First-principles data

| Formula | Space group | Case | Theory | Result |
|---|---|---|---|---|
| Ge | Fd-3m | interstitial N at the 90° Shockley partial, Burgers vector 1/6⟨112⟩, line along ⟨110⟩, glide plane (111), core structure: glide set, with the double-period reconstruction, one defect per 16.1 Å of line | r2SCAN | distance between nitrogen and its closest atom in the bulk, charge -1 1.78 Å; Löwdin atomic charge on N in the bulk (q = -1) -0.87 e |
| C1 Si1 | P63mc | N interstitial at the Si-core 90° basal Shockley partial dislocation, 4H polytype, Burgers vector 1/3⟨1-100⟩, line along ⟨11-20⟩, glide plane (0001), core structure: glide set, with the double-period reconstruction, one defect per 12.3 Å of line | r2SCAN | distance between nitrogen and its closest atom in the bulk, charge 0 1.38 Å; Löwdin atomic charge on N in the bulk (q = 0) -0.73 e; Hirshfeld μ(N), bulk site, charge state 0 0.10 Bohr magnetons; defect-induced volume change upon relaxation in the bulk, charge 0 11.5 Å³ |